DFT results

At the r2SCAN+rVV10 level, amorphous Hf18Ti8Zr7.3O66.7 (remark: a learned potential made the glass; this method failed its lab check; its conductivities tend to be low) shows a Allen-Feldman thermal conductivity (600 K) of 1.08 W/(m K).
At the r2SCAN+rVV10 level, amorphous silicon-antimony-tellurium (18 at.% Si, 19 at.% Sb and 63 at.% Te) (remark: a learned potential made the glass; this method failed its lab check; its conductivities tend to be low) shows a Allen-Feldman thermal conductivity (100 K) of 0.117 W/(m K), a Allen-Feldman thermal conductivity (150 K) of 0.121 W/(m K), a Allen-Feldman thermal conductivity (200 K) of 0.123 W/(m K), a Allen-Feldman thermal conductivity (250 K) of 0.124 W/(m K), a Allen-Feldman thermal conductivity (400 K) of 0.125 W/(m K) and a Allen-Feldman thermal conductivity (500 K) of 0.125 W/(m K).
At the r2SCAN+rVV10 level, amorphous SiNOH (atomic ratio Si:N:O:H = 55:22:6:17, mass density 2.617 g cm⁻³) (remark: a learned potential made the glass; this method failed its lab check; its conductivities tend to be low) shows a Allen-Feldman thermal conductivity (600 K) of 0.927 W/(m K).
According to r2SCAN+rVV10, amorphous Si17.4Ba8.7P8.7O65.2 (remark: a learned potential made the glass; this method failed its lab check; its conductivities tend to be low) has a Allen-Feldman thermal conductivity (100 K) of 0.295 W/(m K), a Allen-Feldman thermal conductivity (150 K) of 0.373 W/(m K), a Allen-Feldman thermal conductivity (200 K) of 0.429 W/(m K), a Allen-Feldman thermal conductivity (250 K) of 0.470 W/(m K), a Allen-Feldman thermal conductivity (400 K) of 0.550 W/(m K) and a Allen-Feldman thermal conductivity (500 K) of 0.581 W/(m K).
At the r2SCAN+rVV10 level, amorphous Y29Hf28Al25La18 oxide (remark: a learned potential made the glass; this method failed its lab check; its conductivities tend to be low) shows a Allen-Feldman thermal conductivity (100 K) of 0.401 W/(m K), a Allen-Feldman thermal conductivity (150 K) of 0.552 W/(m K), a Allen-Feldman thermal conductivity (200 K) of 0.661 W/(m K), a Allen-Feldman thermal conductivity (250 K) of 0.738 W/(m K), a Allen-Feldman thermal conductivity (400 K) of 0.859 W/(m K) and a Allen-Feldman thermal conductivity (500 K) of 0.895 W/(m K).
At the r2SCAN+rVV10 level, amorphous Ta19.8W7.7O72.5 (remark: a learned potential made the glass; this method failed its lab check; its conductivities tend to be low) shows a Allen-Feldman thermal conductivity (100 K) of 0.312 W/(m K), a Allen-Feldman thermal conductivity (150 K) of 0.411 W/(m K), a Allen-Feldman thermal conductivity (200 K) of 0.481 W/(m K), a Allen-Feldman thermal conductivity (250 K) of 0.532 W/(m K), a Allen-Feldman thermal conductivity (400 K) of 0.623 W/(m K) and a Allen-Feldman thermal conductivity (500 K) of 0.654 W/(m K).
At the r2SCAN+rVV10 level, amorphous GeAsTeSe (atomic ratio Ge:As:Te:Se = 8:28:40:24) (remark: a learned potential made the glass; this method failed its lab check; its conductivities tend to be low) shows a Allen-Feldman thermal conductivity (100 K) of 0.121 W/(m K), a Allen-Feldman thermal conductivity (150 K) of 0.125 W/(m K), a Allen-Feldman thermal conductivity (200 K) of 0.127 W/(m K), a Allen-Feldman thermal conductivity (250 K) of 0.128 W/(m K), a Allen-Feldman thermal conductivity (400 K) of 0.129 W/(m K) and a Allen-Feldman thermal conductivity (500 K) of 0.130 W/(m K).
At the r2SCAN+rVV10 level, amorphous Hf31.1La2.7O66.2 (remark: a learned potential made the glass; this method failed its lab check; its conductivities tend to be low) shows a Allen-Feldman thermal conductivity (100 K) of 0.416 W/(m K), a Allen-Feldman thermal conductivity (150 K) of 0.576 W/(m K), a Allen-Feldman thermal conductivity (200 K) of 0.700 W/(m K), a Allen-Feldman thermal conductivity (250 K) of 0.790 W/(m K), a Allen-Feldman thermal conductivity (400 K) of 0.934 W/(m K) and a Allen-Feldman thermal conductivity (500 K) of 0.978 W/(m K).
According to r2SCAN+rVV10, amorphous Pb15.4Te23.1O61.5 (remark: a learned potential made the glass; this method failed its lab check; its conductivities tend to be low) has a Allen-Feldman thermal conductivity (100 K) of 0.247 W/(m K), a Allen-Feldman thermal conductivity (150 K) of 0.303 W/(m K), a Allen-Feldman thermal conductivity (200 K) of 0.342 W/(m K), a Allen-Feldman thermal conductivity (250 K) of 0.370 W/(m K), a Allen-Feldman thermal conductivity (400 K) of 0.414 W/(m K) and a Allen-Feldman thermal conductivity (500 K) of 0.428 W/(m K).
According to r2SCAN+rVV10, amorphous InSeS (atomic ratio In:Se:S = 16:73:11) (remark: a learned potential made the glass; this method failed its lab check; its conductivities tend to be low) has a Allen-Feldman thermal conductivity (100 K) of 0.139 W/(m K), a Allen-Feldman thermal conductivity (150 K) of 0.146 W/(m K), a Allen-Feldman thermal conductivity (200 K) of 0.149 W/(m K), a Allen-Feldman thermal conductivity (250 K) of 0.150 W/(m K), a Allen-Feldman thermal conductivity (400 K) of 0.152 W/(m K) and a Allen-Feldman thermal conductivity (500 K) of 0.152 W/(m K).
At the r2SCAN+rVV10 level, amorphous Zn27.1Sn15.3O57.6 (remark: a learned potential made the glass; this method failed its lab check; its conductivities tend to be low) shows a Allen-Feldman thermal conductivity (100 K) of 0.461 W/(m K), a Allen-Feldman thermal conductivity (150 K) of 0.605 W/(m K), a Allen-Feldman thermal conductivity (200 K) of 0.703 W/(m K), a Allen-Feldman thermal conductivity (250 K) of 0.770 W/(m K), a Allen-Feldman thermal conductivity (400 K) of 0.871 W/(m K) and a Allen-Feldman thermal conductivity (500 K) of 0.901 W/(m K).
At the r2SCAN+rVV10 level, amorphous Si22.9Al9.7La6.2O44.7N16.5 (remark: a learned potential made the glass; this method failed its lab check; its conductivities tend to be low) shows a Allen-Feldman thermal conductivity (600 K) of 1.07 W/(m K).
According to r2SCAN+rVV10, amorphous AsTe (atomic ratio As:Te = 48:52) (remark: a learned potential made the glass; this method failed its lab check; its conductivities tend to be low) has a Allen-Feldman thermal conductivity (100 K) of 0.124 W/(m K), a Allen-Feldman thermal conductivity (150 K) of 0.129 W/(m K), a Allen-Feldman thermal conductivity (200 K) of 0.130 W/(m K), a Allen-Feldman thermal conductivity (250 K) of 0.131 W/(m K), a Allen-Feldman thermal conductivity (400 K) of 0.132 W/(m K) and a Allen-Feldman thermal conductivity (500 K) of 0.133 W/(m K).
According to r2SCAN+rVV10, amorphous Si26.4Al7Ca5.4O45.9N15.3 (remark: a learned potential made the glass; this method failed its lab check; its conductivities tend to be low) has a Allen-Feldman thermal conductivity (100 K) of 0.457 W/(m K), a Allen-Feldman thermal conductivity (150 K) of 0.677 W/(m K), a Allen-Feldman thermal conductivity (200 K) of 0.836 W/(m K), a Allen-Feldman thermal conductivity (250 K) of 0.951 W/(m K), a Allen-Feldman thermal conductivity (400 K) of 1.15 W/(m K) and a Allen-Feldman thermal conductivity (500 K) of 1.22 W/(m K).
According to r2SCAN+rVV10, amorphous Sn18.5In13.5Si3.6O64.4 (remark: a learned potential made the glass; this method failed its lab check; its conductivities tend to be low) has a Allen-Feldman thermal conductivity (600 K) of 0.836 W/(m K).
At the r2SCAN+rVV10 level, amorphous GeTeSe (atomic ratio Ge:Te:Se = 8:27:65) (remark: a learned potential made the glass; this method failed its lab check; its conductivities tend to be low) shows a Allen-Feldman thermal conductivity (600 K) of 0.131 W/(m K).